Simulation summary

Calculations on monoclinic KUVO6 (P21/c) with r2SCAN meta-GGA yield a heat of formation of -2.9 eV/atom.
Calculations on NaCl-type CaTe with r2SCAN meta-GGA yield a heat of formation of -1.9 eV/atom. In experiments on CaTe (Fm-3m), the formation enthalpy is -65 kcal/mol (NaCl type, 298 K).
With r2SCAN+rVV10, we obtain for hexagonal CsSrBi (P63/mmc) a heat of formation of -0.8 eV/atom.
Calculations on tetragonal CuAlTe2 (I-42d) with HSE06 hybrid DFT yield a heat of formation of -0.5 eV/atom.
With r2SCANh, we obtain for rhombohedral GeAsTe (R-3m) a heat of formation of 0.0 eV/atom.
Calculations on Mn3O2F4 (P41212) with r2SCAN+U yield a heat of formation of -2.5 eV/atom.
With r2SCAN+rVV10, we obtain for CsPbBrCl2 perovskite (P4/mmm) a heat of formation of -1.7 eV/atom.
With r2SCAN meta-GGA, we obtain for rhombohedral Zr2MnCo2Ga (R-3m) a heat of formation of -0.3 eV/atom.
With r2SCAN meta-GGA, we obtain for hexagonal LiLu2Os3 (P63/mmc) (nonmagnetic calculation) a heat of formation of -0.3 eV/atom.
Calculations on tetragonal RaCdSnTe4 (I-4) with r2SCAN meta-GGA yield a heat of formation of -0.8 eV/atom.
With r2SCAN meta-GGA, we obtain for tetragonal YGe2 (I41/amd) (nonmagnetic calculation) a heat of formation of -0.6 eV/atom.
With r2SCAN meta-GGA, we obtain for orthorhombic YRuGe (Pnma) a heat of formation of -0.8 eV/atom.
With r2SCAN meta-GGA, we obtain for MnRuOsSb (F-43m) a heat of formation of 0.0 eV/atom.
Calculations on triclinic NH3S2Cl2 (P1) with r2SCAN+D4 yield a heat of formation of -0.4 eV/atom.
With r2SCAN+rVV10, we obtain for orthorhombic BaSrOI2 (Ima2) a heat of formation of -2.5 eV/atom.
With r2SCAN+U, we obtain for rhombohedral Ni3Cr2O8 (R-3m) a heat of formation of -1.5 eV/atom.
Calculations on monoclinic Pb2YOsO6 (C2/m) with r2SCAN meta-GGA yield a heat of formation of -1.9 eV/atom.
With DFT (PBE), we obtain for LiHS (Ama2) a heat of formation of -0.8 eV/atom. Experimentally, LiHS (phase not stated) has a formation enthalpy of -60.1 kcal/mol (298 K).
Calculations on LuAgPb (P-62m) with r2SCAN meta-GGA yield a heat of formation of -0.4 eV/atom.
Calculations on orthorhombic Ca2LaCu (Pnma) with DFT (PBE) yield a heat of formation of 0.0 eV/atom.
Calculations on cubic Ca4Co3H12 (Im-3m) with r2SCAN meta-GGA yield a heat of formation of -0.5 eV/atom.
With r2SCAN meta-GGA, we obtain for tetragonal Cr4Re2B3 (I4/mcm) a heat of formation of -0.3 eV/atom.
Calculations on orthorhombic Sc2NiB6 (Pmma) with DFT (PBE) yield a heat of formation of -0.6 eV/atom.
Calculations on tetragonal CaEuSi2N4 (I-4) with r2SCAN meta-GGA yield a heat of formation of -1.4 eV/atom.
With r2SCAN+U, we obtain for orthorhombic KBaMnO4 (Pnma) a heat of formation of -2.2 eV/atom.
With HSE06 hybrid DFT, we obtain for Cs3Sn2I2Cl5 (I4/mmm) a heat of formation of -1.5 eV/atom.
With r2SCAN meta-GGA, we obtain for ScBe3As3 (R-3) a heat of formation of -0.6 eV/atom.
Calculations on tetragonal BaIn2Se4 (P4/nbm) with r2SCAN meta-GGA yield a heat of formation of -1.2 eV/atom.
Calculations on rhombohedral Zn2FeAl3O8 (R-3m) with r2SCAN+U yield a heat of formation of -2.7 eV/atom.
Calculations on hexagonal TaNbO5 (P-6m2) with DFT (PBE) yield a heat of formation of -2.7 eV/atom.
Calculations on tetragonal Be4In3Al5S16 (P-4) with r2SCAN meta-GGA yield a heat of formation of -1.1 eV/atom.
Calculations on Ni2FeSbO6 (R3) with r2SCAN+U yield a heat of formation of -1.5 eV/atom.